Calculated properties

bare (111)-oriented rhodium surface, surface Rh atom (bonded to H and 9 Rh, and to C of the adsorbate; 0.1 Å above the adsorbate-free surface's top heavy atom) beside reacted ZnEt2 (split into C2H5Zn (on Rh) and C2H5 (on Rh)), coverage 1.01 per nm²
functional: r2SCAN ΔSCF on r2SCAN+rVV10 geometries
remark: its lab check passed, but had no case like this; other products may be lower
rhodium 3d5/2 electron binding energy below the Fermi level after calibration against a single experimental peak: 307.01 eV
EB(Rh 3d5/2) − EB(substrate Rh 3d5/2): -0.21 eV
initial-state term of ΔEB(Rh 3d5/2) relative to the substrate line: -0.30 eV
final-state component of the Rh 3d5/2 CLS (referenced to the substrate line): 0.09 eV